First-principles data

At the SevenNet-0 (machine-learned potential) level, Ag2CuSn in Pmn21 shows a ΔHf of 0.02 eV per atom.

According to WC, the (11-20) face of ZnSiPAs in R3m (film 5.7 angstroms in thickness) has an E_vac − EF of 5.26 eV.

According to r²SCAN, the (010) face of BaN2 in C2/c (film 8.7 angstroms in thickness) has a mean NN distance of 1.702 Å, a slab thickness d between the centres of the outermost atoms of 7.397 Å and a minimum interatomic distance of 1.196 Å.

At the DFT-LDA level, the (11-20) surface of hexagonal MnNiGe in P63/mmc (6.1 Å film) shows an E_vac − EF of 4.62 eV.

According to r²SCAN0, S_{N} (site 1 of 4) in Mg2GeSiN4 in Pc (12.5% S doping) has a calculated largest Eg near the Fermi energy of 3.039 eV, a calculated E_LUMO − E_HOMO of 1.302 eV, a net spin magnetisation per cell of 0.986 μB and a maximum local spin moment of 0.136 μB.

At the BLYP level, the (110) face of MnPtSb in F-43m (film 4.4 angstroms in thickness) shows a net spin moment of 1.35 μ_B/atom.

At the r²SCAN level, Ti_{Al} in alpha-Al2O3 (substitution level 1/16) shows a lattice parameter a of 4.786 Å, a c of 13.06 Å, an average distance from the dopant site to its 6 nearest neighbors of 2.021 Å and a relative change in mean atomic volume of 1.802 %.

According to GGA-PBEsol, MoAg in P2_1/m has a N(E) within ~0.2 eV of EF of 0.530 states/eV per atom, a mean carrier speed at the Fermi energy of 4.930 10⁵ m/s, a Hill shear modulus of 67.04 GPa, a Hill Young's modulus EH of 178.8 GPa, a Poisson's ratio from the Hill-averaged bulk and shear moduli of 0.334 and a longitudinal sound velocity vl (polycrystalline) of 5.037 km s⁻¹.

According to vdW-DF-cx, a two-dimensional structure of Hf2ZrSe6 in C2/m (1-layer) (remark: doubtful: it includes the strain energy of another functional's geometry) has a ΔHf of -1.26 eV per atom.

According to rVV10, the (111) surface of fluorite-type CoSi2 in Fm-3m (12.4 Å film) has a N(E) within ~0.2 eV of EF of 0.536 states/eV per atom.

According to GGA-PBEsol, the (010) face of HfTiO4 in Pc (film 10.5 angstroms in thickness) has an electron affinity (EA) of 4.77 eV.

According to GGA-PBEsol, P_{Ge} (site 3 of 9) in SnGe3 in P3m1 (substitution level 1/27) (remark: doubtful) has a ΔE_sub of 0.48 eV.

According to GGA-PBEsol, a two-dimensional structure of BaSrF2I2 has a mean NN distance of 2.824 Å, an out-of-plane distance between the outermost atoms of 6.061 Å, a lattice parameter a of 6.113 Å, a b of 6.123 Å and a mean interatomic distance between strontium and its 4 nearest neighbouring atoms of 2.473 Å.

At the r²SCAN level, the (110) face of W4Mo3 in I4/mmm (film 4.4 angstroms in thickness) shows an E_vac − EF of 4.51 eV.

According to PBE+U, the (110) surface of Mn2V2O7 in C2/m (10.0 Å film) has a maximum local spin moment of 4.549 μB.

According to PW91, Si3CGe2 in P3m1 (with +2.25% equibiaxial strain parallel to (0001) in the ordered crystal's frame) has a N(E) within ~0.4 eV of EF of 0.113 states/eV per atom.

At the PET-MAD-S 1.6 (machine-learned potential) level, AgCuSn in I4/mmm shows a second-order elastic constant C44 of 6.19 GPa, a Poisson's ratio from the Hill-averaged bulk and shear moduli of 0.413, a longitudinal sound velocity vl (polycrystalline) of 3.344 km s⁻¹, a vt (polycrystal) of 1.284 km s⁻¹ and a ΘD (elastic) of 164.2 K.

At the PBE0@PBE level, the (010) face of In3AlGaAs5 in Cm (film 4.2 angstroms in thickness) shows a calculated energy band gap of 2.89 eV.

At the PET-MAD-S 1.6 (machine-learned potential) level, V_{Se}^{×} (site 2 of 2) in a sheet of Hf3S4Se2 (relative to the pure elements, supercell of 27 atoms) shows an E_f of 2.95 eV.

According to MACE-MPA-0 (machine-learned potential), the (100) face of PtNiAl2 in P2_1 (film 4.7 angstroms in thickness) has a surface energy σ of 1.41 J/m2.

According to SevenNet-0 (machine-learned potential), V_{S}^{×} (site 1 of 4) in ZnCd3S4 in Cm (relative to the pure elements, supercell of 32 atoms) has an E_f of 2.54 eV.

According to r²SCAN, the (11-20) face of YAlO3 in R-3c (film 8.0 angstroms in thickness) has an E_vac − E_VBM of 6.71 eV.

At the HSE06@PBE level, Ga4P2AsSb in Cm shows a calculated energy band gap of 0.97 eV.

According to GGA-PBE, TiCoGe in P31m has an atomic volume of 13.8 Å³ per atom.

According to GGA-PBEsol, V_{Sb}^{×} (site 4 of 4) in Al3AsSb2 in P3m1 (relative to the pure elements, supercell of 36 atoms) (remark: doubtful) has an E_f of 3.14 eV.

According to DFT-LDA, the (11-20) face of MgZnO2 in P3m1 (film 6.6 angstroms in thickness) has an E_vac − E_VBM of 6.16 eV.

At the GGA-PBEsol level, C_{i}^{×} in Hf4CN3 in I4/mmm (32-atom host supercell) shows a N(E) within ~0.4 eV of EF of 0.223 states/eV per atom.

According to PET-OMat-S (machine-learned potential), the (110) face of FeIrAl2 in Fm-3m (film 4.1 angstroms in thickness) has a surface energy σ of 1.89 J/m2.

According to r²SCAN, the (11-20) face of GaAl3N3P in P3m1 (film 5.0 angstroms in thickness) has a calculated Eg (direct) of 1.669 eV.

At the PET-OMat-S (machine-learned potential) level, the (100) surface of alpha-ThSi2-type LaSi2 in I41/amd (4.3 Å film) shows a surface energy σ of 0.94 J/m2.

According to GGA-PBE, InTe in Pnnm has a ΔHf of -0.27 eV per atom. In experiments on InTe (I4/mcm), the formation enthalpy is -17.2 kcal/mol, or -0.373 eV/atom (298 K).

According to r²SCAN, a slab cut parallel to the (11-20) plane of CoNiSi4 (approximately 9 Å thick, {110} in cubic notation, with iridium replacing the outermost cobalt) has an E_vac − EF of 5.04 eV.